Crystal  Symmetry  Method  Calculated band gap Eg [eV]
NbI2Br2  Immm  HSE  1.70